tin platinum selenide (Sn$_2$PtSe$_6$) in P$\bar{3}$1m, no. 162, isolated sheet, 4L / HSE / ionization energy 6.32 eV
ordered PbSe$_{0.75}$Te$_{0.25}$(110) slab in P4/mmm, no. 123, 15.5 Å thick layer / GGA-PBEsol / ionization energy 4.42 eV
HgCd$_4$S$_3$Se$_2$(100) slab in Imm2, no. 44, 8.4 Å thick layer / r²SCAN / ionization energy 6.06 eV
ordered Hf$_{0.6}$Zr$_{0.4}$Se$_2$, tin-for-zirconium substitution (SnZr) in a sheet, 1 out of 4 / GGA-PBEsol / ionization energy 5.58 eV
SnTiHfS6 in R3, rhombohedral, sheet, N = 2 layers / r2SCAN+D3(BJ) (remark: doubtful: the cells may differ in a second way, such as a distortion that only some of them made, so their differences needn't come from the stated change) / ionization energy 6.77 eV
ordered In$_{0.5}$Al$_{0.5}$Cl$_3$ in C2, no. 5, isolated sheet, 4L / HSE06+D3 / ionization energy 8.91 eV
ScBi2S4Cl in C2/m, (010) surface, 5.9 Å film / GGA-PBEsol / ionization energy 5.48 eV
cesium lutetium telluride (CsLuTe$_2$) in P6$_3$/mmc, no. 194, (11$\bar{2}$0) surface plane, 4.4 Å thick layer / HSE / ionization energy 5.24 eV
thallium tantalum selenide (TlTaSe$_3$) in Pnma, no. 62, (001) surface plane, 22.1 Å thick layer / AM05 / ionization energy 5.06 eV
rubidium lithium zinc oxide (RbLiZnO$_2$) in I$\bar{4}$m2, no. 119, (100) surface plane, 7.0 Å thick layer / r²SCAN / ionization energy 4.53 eV
CsMnInCl6 in P312, (11-20) surface, 9.8 Å film / HSE / ionization energy 7.39 eV
MgSeO4 in I-4, (100) surface, 10.8 Å film / DFT-LDA / ionization energy 8.75 eV
Ge$_5$SSe$_3$Te(11$\bar{2}$0) slab in R3m, no. 160, 7.9 Å thick layer / DFT-LDA / ionization energy 5.10 eV
magnesium copper phosphide (MgCuP) in P6$_3$mc, no. 186, (10$\bar{1}$0) surface plane, 6.8 Å thick layer / r²SCAN / ionization energy 4.52 eV
SnS in P212121, (001) surface, 8.3 Å film / HISS (remark: doubtful: the cells may differ in a second way, such as a distortion that only some of them made, so their differences needn't come from the stated change) / ionization energy 5.56 eV; vs measured: SnS (Pnma): ionisation energy = 4.71 eV (single crystal, 300 K, XPS)
InZnAsTe(11$\bar{2}$0) slab in R3m, no. 160, 6.4 Å thick layer / GGA-PBEsol / ionization energy 5.04 eV
SnSSe in P6$_3$mc, no. 186, isolated sheet, 2L / rev-vdW-DF2 (remark: doubtful) / ionization energy 6.52 eV
beryllium oxide(0001) slab in P6$_3$/m, no. 176, 8.3 Å thick layer / r²SCAN / ionization energy 7.72 eV
cesium potassium bromide (CsK$_2$Br$_3$) in Immm, no. 71, (010) surface plane, 13.7 Å thick layer / GGA-PBEsol / ionization energy 5.83 eV
manganese iron fluoride (MnFe$_2$F$_8$) in I$\bar{4}$2m, no. 121, (101) surface plane, 8.7 Å thick layer / HISS (remark: not the ground state; doubtful: this k-mesh is coarse for a metal) / ionization energy 10.09 eV
BeHg5Te6 in Cm, (010) surface, 6.7 Å film / HSEsol / ionization energy 5.49 eV
ordered CdS$_{0.4}$Se$_{0.6}$(100) slab in C2, no. 5, 4.7 Å thick layer / DFT-LDA / ionization energy 5.93 eV
SnAg2BeS4 in I-42m, tetragonal, (1 0 0) surface plane, 13.1 Å thin film / HSE / ionization energy 5.84 eV
Al3As2Sb in Pmn21, (100) surface, 12.4 Å film / sX-LDA / ionization energy 5.67 eV
ordered In$_{0.5}$Al$_{0.5}$Se(100) slab in P$\bar{1}$, no. 2, 9.9 Å thick layer / WC / ionization energy 4.85 eV
rhodium tungsten oxide (Rh$_2$WO$_6$) in P4$_2$/mnm, no. 136, (001) surface plane, 4.5 Å thick layer / r²SCAN / ionization energy 4.87 eV
yttrium silver selenide (YAgSe$_2$) in P$\bar{3}$m1, no. 164, (11$\bar{2}$0) surface plane, 4.0 Å thick layer / HISS / ionization energy 6.27 eV
iridium tetrafluoride(100) slab in Fdd2, no. 43, 14.0 Å thick layer / GGA-PBEsol / ionization energy 7.25 eV
HfTi2VO8 in Immm, (001) surface, 9.9 Å film / HISS / ionization energy 8.50 eV
nickel bismuth fluoride (NiBi$_2$F$_8$) in C2/m, no. 12, isolated sheet, 2L / HSE (remark: not the ground state) / ionization energy 9.16 eV
NbCs$_2$SeCl$_5$(100) slab in I4mm, no. 107, 14.6 Å thick layer / r²SCAN / ionization energy 6.53 eV
LiZnCl3, sheet / r2SCAN+rVV10 / ionization energy 8.16 eV